DFT-PBEsol run on AgHg2LuSe2S2 (space group Cm, no. 8) finished: lowest ω_opt(Γ) (< 0 if imaginary) = 19.05 1/cm
DFT-r2SCAN run on SnSSe (space group I4_1md, no. 109), uniaxial [110] strain of +0.5% finished: lowest ω_opt(Γ) (< 0 if imaginary) = 56.10 1/cm, lattice thermal conductivity (κxx + κyy + κzz)/3 at room temperature = 4.343 W/(m K), κ_lat ⊥ c at room temperature = 4.394 W/(m K), c-axis lattice thermal conductivity at room temperature = 4.242 W/(m K), isotropic average of the lattice thermal conductivity tensor at room temperature in the absence of isotopic disorder = 4.399 W/(m K)
DFT-PBEsol run on HfTi2SiC4 (space group P3m1, no. 156), (0001)-plane biaxial strain: +1.6%, cell clamped out of plane finished: lowest ω_opt(Γ) (< 0 if imaginary) = 79.17 1/cm
PET-MAD-S 1.6 (machine-learned potential) run on Mg2Cd3SeTe4 (space group R3m), +2.4% biaxial strain in the (10-10) plane finished: lowest ω_opt(Γ) (< 0 if imaginary) = 22.74 1/cm
DFT-PBEsol run on AlB3As4 (space group R3m) finished: lowest ω_opt(Γ) (< 0 if imaginary) = 66.98 1/cm
DFT-PBEsol run on Hf4ZrCu (space group P4/mmm, no. 123) finished: lowest ω_opt(Γ) (< 0 if imaginary) = 47.74 1/cm, ab-plane electron-phonon resistivity at room temperature = 47.48 μΩ cm, c-axis resistivity due to electron-phonon scattering at room temperature = 97.32 μΩ cm, electron-phonon coupling strength λ = 0.756, electron mean free path at room temperature = 2.358 nm
DFT-PBEsol run on Nb5Pd (space group Cmmm, no. 65) finished: lowest ω_opt(Γ) (< 0 if imaginary) = 112.4 1/cm
DFT-PBEsol run on ordered Mg0.4Zn0.6S0.2Se0.8 (space group R3m, no. 160) finished: lowest ω_opt(Γ) (< 0 if imaginary) = 29.78 1/cm, orientationally averaged electronic relative permittivity εr,∞ = 6.099, lattice thermal conductivity (κxx + κyy + κzz)/3 at room temperature = 10.23 W/(m K), κ_lat ⊥ c at room temperature = 11.84 W/(m K), isotropic average of the lattice thermal conductivity tensor at room temperature in the absence of isotopic disorder = 10.65 W/(m K), orientationally averaged refractive index in the long-wavelength limit = 2.470